Calculated properties

Pb2HfNbO6 (Fm-3m)
functional: SevenNet-l3i5 (machine-learned potential)
Voigt–Reuss–Hill shear modulus: 58.25 GPa
Young's modulus (Voigt–Reuss–Hill average): 156.0 GPa
single-crystal elastic constant C11: 292.3 GPa
single-crystal elastic constant C12: 96.37 GPa
single-crystal elastic constant C44: 40.57 GPa
VRH Poisson's ratio: 0.339